Calculated properties

cubic TiTaCr4 (F-43m) / SevenNet-0 (machine-learned potential) / ΔHf: -0.24 eV atom⁻¹
NbPtSSe3 (P3m1) / PBEsol (remark: doubtful: it includes the strain energy of another functional's geometry) / ΔHf: -0.64 eV atom⁻¹